At the DFT (PBEsol) level, Ru2Co5Ge2Si2 (P3m1) shows a formation energy from the elements of -0.2 eV atom⁻¹.

According to PET-OMat-S (machine-learned potential), Ga3In2AsSb4 (Cm) has a formation energy from the elements of -0.1 eV atom⁻¹.

According to DFT (PBE), AlGaInO6Sc (No. 8) has a formation energy from the elements of -2.5 eV atom⁻¹.

According to r2SCAN+D3(BJ)-ATM, the gallium aluminum arsenide Ga2AlAs3 (No. 44) has a formation energy from the elements of -0.5 eV atom⁻¹.

According to DFT (PBEsol), the Ir-Co-Ni-Al compound IrCo2Ni2Al5 (No. 160) has a formation energy from the elements of -0.7 eV atom⁻¹.

At the DFT (PBE) level, the strontium zirconium oxide SrZrO3 (No. 62) shows a formation energy from the elements of -3.3 eV atom⁻¹. Experiment gives it a formation enthalpy of -1767.3 kJ/mol (298 K).

At the DFT (PBE) level, ThCr2Si2-type Ir2Si2Y (remark: doubtful: it includes the strain energy of another functional's geometry) shows a formation energy from the elements of -1.1 eV atom⁻¹.

At the PBE+D3(BJ) level, a free-standing 2D crystal of Sb2Te3 (No. 62) (1-layer-thick film) shows a formation energy from the elements of 0.0 eV atom⁻¹.

At the MACE-MPA-0 (machine-learned potential) level, the Zn-Cd compound ZnCd3 (No. 71) shows a formation energy from the elements of 0.0 eV atom⁻¹.

At the DFT (PBEsol) level, TaW2Ge2Si4 (Cm) shows a formation energy from the elements of -0.3 eV atom⁻¹.

At the DFT (PBEsol) level, antifluorite Li2O shows a formation energy from the elements of -1.9 eV atom⁻¹. Measurements on it find a formation enthalpy of -142.6 kcal/mol (anti-fluorite, 298 K).

According to DFT (PBE), GeNi2Si (No. 4) (remark: doubtful: it includes the strain energy of another functional's geometry) has a formation energy from the elements of -0.2 eV atom⁻¹.